Computed values

Cd4Hg3S6Se in R3m by PET-OMat-S+D3(BJ) (machine-learned potential) → E_f -0.5 eV per atom
Ti₃Ga₄ in Immm, No. 71 by PBEsol → E_f -0.4 eV per atom
AuGa2PSe2 in I-4m2 by PBEsol → E_f -0.3 eV per atom
HfGeS₄ in I4₁/a, No. 88 by r2SCAN → E_f -0.9 eV per atom